PBE+D3 run on AlGa₂P₃ (Imm2, no. 44), (100) face, 11.7 Å slab finished: computed smallest direct gap = 1.543 eV
HSE06@PBE run on NbTaO₅ (P2₁/m, no. 11), (010) face, 7.7 Å slab finished: computed smallest direct gap = 5.038 eV
LDA run on cadmium(II) oxide, slab cut parallel to the (110) plane, film thickness ~14 Å finished: computed smallest direct gap = 0.276 eV
HSE06@PBE run on W₂MoS₆ (Cm, no. 8) finished: computed smallest direct gap = 1.537 eV